First-principles data

Compound, Space group, Method, F_vib including zero-point energy at 50 K [meV/atom], F_vib including zero-point energy at 100 K [meV/atom], F_vib including zero-point energy at 200 K [meV/atom], F_vib including zero-point energy at 298 K [meV/atom], F_vib including zero-point energy at 600 K [meV/atom], F_vib including zero-point energy at 1000 K [meV/atom]
Ba3SnP3, P21/c, r²SCAN+rVV10, 24, 18, -8, -44, -201, -468
CuMgVO4, Cmcm, r2SCAN, 67, 66, 56, 38, -52, -225
BaAl4As2O12, I4/m, r2SCAN, 86, 86, 81, 70, 6, -132
CuInF5, C2/c, r2SCAN, 49, 46, 32, 9, -100, -302
Bi₈Te₉, "R3̄m, no. 166", r²SCAN+rVV10, 13, 3, -32, -80, -269, -581
Cd2SeS, P-4m2, r²SCAN+rVV10, 26, 20, -5, -41, -195, -459
KSi, I41/acd, r2SCAN, 30, 25, 3, -30, -174, -423
ordered Mg₀.₅Cd₀.₅Te, "P4̄m2, no. 115", r²SCAN+rVV10, 23, 15, -12, -51, -214, -490
LiN₃, "C2/m, no. 12", r2SCAN, 103, 102, 93, 77, -4, -162
Ba₃MgPtO₆, "R3̄c, no. 167", r2SCAN, 52, 50, 37, 16, -88, -283
ScAsO₃, "C2/c, no. 15", r2SCAN, 66, 65, 56, 40, -46, -214
ordered Mg₀.₈Cd₀.₂S, "I4̄m2, no. 119", r2SCAN, 43, 40, 26, 2, -113, -322
CaNi(CO₃)₂, "R3̄, no. 148", r²SCAN+U, 105, 103, 96, 83, 12, -131
Pt₃Ge₂, "Pnma, no. 62", r2SCAN, 23, 17, -8, -45, -202, -469
LiInMo2O8, C2/c, r2SCAN, 72, 71, 63, 47, -35, -198
AuOCl, "R3̄, no. 148", r2SCAN, 51, 47, 30, 5, -110, -320
NbFe₆Ge₆, "P6/mmm, no. 191", r2SCAN, 36, 33, 18, -7, -127, -346
MnCN₂, "R3̄m, no. 166", r2SCAN, 100, 99, 90, 75, -4, -159
Cu₃Si, "Pm3̄m, no. 221", r2SCAN, 34, 31, 15, -12, -136, -361
MoOF4, P21/c, r²SCAN+rVV10, 63, 60, 46, 24, -81, -274
MnThSe₃, "Cmcm, no. 63", r2SCAN, 22, 17, -8, -44, -200, -466
Tl₃BSe₃, "P2₁/m, no. 11", r²SCAN+rVV10, 25, 14, -21, -68, -251, -553
ordered InSe₀.₇₅S₀.₂₅, "P6₃mc, no. 186", r²SCAN+rVV10, 25, 19, -6, -42, -197, -461
LaMn3Cr4O12, Im-3, r²SCAN+U, 72, 72, 65, 52, -24, -179
FeB-type YPt, -, r2SCAN, 20, 13, -14, -53, -216, -492
Cu₃VTeS₃, "R3m, no. 160", r2SCAN, 39, 36, 19, -8, -130, -352
YBi(PO₄)₂, "I4̄m2, no. 119", r2SCAN, 85, 84, 75, 60, -18, -175
ordered Mg₂Sn₀.₅Ge₀.₅, "R3̄m, no. 166", r2SCAN, 33, 30, 13, -15, -143, -371
BaB₂S₄, "P2₁/c, no. 14", r2SCAN, 63, 60, 48, 29, -68, -252
TmCuS₂, "Pnma, no. 62", r2SCAN, 32, 28, 8, -22, -158, -397
Y₂MnScS₆, "P2₁/c, no. 14", r2SCAN, 38, 35, 20, -5, -125, -342
calcite-type CrBO₃, -, r²SCAN+U, 107, 107, 104, 95, 40, -82